Zn₅S₃SeTe (Imm2, no. 44), (010)-oriented surface, 3.9 Å thick; DFT-PBEsol; E_vac − E_CBM 3.30 eV
PbSiGe2 (Cm); RPBE; ΔHf 0.19 eV per atom
CoPd (Pmmn), (100) surface, 9.2 Å film; DFT (LDA); work function Φ 4.54 eV
Ga₂AlAs₂Sb (P3m1, no. 156), (112̄0)-oriented surface, 8.4 Å thick; DFT-PBEsol; E_vac − E_CBM 4.05 eV
TaNbCN (Imm2, no. 44); PET-MAD-S 1.6 (machine-learned potential); bulk modulus 259 GPa
YNi₂Si₂ (I4/mmm, no. 139); DFT-PBE; electronic density of states near the Fermi level (within about 0.4 eV) 0.609 states/eV per atom
Mg₅ZnO₆ (Amm2, no. 38), substitutional lithium impurity at the magnesium site (site 4 of 5), 3.33% Li-doped; DFT-r2SCAN; unit-cell edge length a 4.196 Å; lattice parameter b 3.486 Å; unit-cell parameter c 18.06 Å; average of the 5 shortest interatomic distances from the doping site 2.098 Å; per-atom volume change ΔV/V0 -0.410 %
ZrTi₄N₅ (R3̄m, no. 166), neutral zirconium vacancy, calculated in a cell of 40 atoms; WC; electronic density of states near the Fermi level (within about 0.4 eV) 0.368 states/eV per atom
TaMoS₂Se₂ (R3m, no. 160), substitutional phosphorus impurity at the selenium site (next to 3 Mo), 1/8 substitution; PBE+D3(BJ); electronic density of states near the Fermi level (within about 0.4 eV) 0.454 states/eV per atom
PdGa₂Al₂Ge (R3m, no. 160), neutral germanium-on-palladium antisite defect, 24-atom cell, chemical potentials of the pure elements; DFT-PBE (remark: doubtful: it includes the strain energy of another functional's geometry); E_form 2.39 eV
elemental lithium (Li) (Im3̄m, no. 229), neutral native lithium interstitial, 54-atom cell, chemical potentials of the pure elements; WC; E_form 0.63 eV
NaMoO2 (R-3m), (11-20) surface, 4.2 Å film; DFT (LDA) (remark: doubtful: it includes the strain energy of another functional's geometry); γ_surf 1.72 J/m2
TiSnSe₄ (P2/m, no. 10), isolated sheet, 2-layer slab; DFT (LDA); electronic density of states near the Fermi level (within about 0.2 eV) 0.242 states/eV per atom
Zr₃NbC₄ (R3̄m, no. 166), neutral niobium vacancy, 32-atom cell, chemical potentials of the pure elements; DFT-PBE; E_form 7.30 eV
HfZrSe₂Te₂ (P2/m, no. 10); PBE+D3(BJ); average spacing between adjacent layers 6.418 Å
Zn₂PI (R3m, no. 160), isolated sheet, 1-layer; rev-vdW-DF2 (remark: doubtful); E_vac − E_CBM 2.99 eV